First-principles data

When N incorporated on the O sublattice (NO) in ZnGaInO₄ (P2/m) (cation-ordered structure, O site coordinated by 2 Ga + 2 Zn (mean distance 2.03 Å), total magnetic moment 1 μB for q = 0 and 0 μB for q = -1) is calculated with r²SCAN (remark: such values missed their lab check), the photoluminescence linewidth at 0 K for recombination of a valence-band hole with the defect in charge state -1 is 0.38 eV.